Simulation summary

With r2SCAN+rVV10, we obtain for a single Ti atom adsorbed on the Cu(111) surface at a biaxial tensile strain of 1.5% (remark: this method missed its lab check on metal adatoms) an adatom adsorption energy, E_ads = E(slab+atom) − E(slab) − E(atom) of -3.420 eV.

With rev-vdW-DF2//r2SCAN+rVV10, we obtain for an inhibitor layer of pyrrole (bound by pyrrole + OH* → C4H4N* + H2O) on amorphous SiO2 with 4.1 OH per nm² (1.45 nm² cell) (remark: r2SCAN+rVV10 missed its lab check on layers' densities and losses; one patch of a glass that a learned potential made; the full layer is unfavourable at 200 °C and 100 Pa; the slab has a lower form; this layer may not form) a differential reaction energy per molecule between coverages of 2.1 and 2.8 nm⁻² of 0.73 eV and a differential reaction energy per molecule between coverages of 2.8 and 3.4 nm⁻² of 1.15 eV.

Calculations on Lu-substituted wurtzite Ga0.75Sc0.25N (16.7% cation-site substitution) (zero pressure, single Ga28Sc12Lu8N48 SQS realization, uniform (no nucleation or domain walls) switching through the layered hexagonal structure) with r2SCAN+rVV10 yield a mean anion shift relative to the cation sublattice of 1.110 Å and an effective charge of an anion over its travel of -3.05 e.

Calculations on one impact of a neutral 25 eV Ar atom on restructured a-Si3N4 with NH2 and NH (incident along the normal, aimed at a point 0.1 Å from the middle of the widest gap between the top atoms, on a line that passes 1.87 Å from H 2.1 Å below the top and 0.54 Å from N 3.1 Å below the top, slab at 0 K, at the moment of the greatest force on the projectile) with PBEsol on r2SCAN geometries (remark: not checked against measurements; one trajectory, not a mean; a learned potential made the glass) yield a relative potential energy (reference: substrate at rest, projectile far from the surface) of 8.70 eV.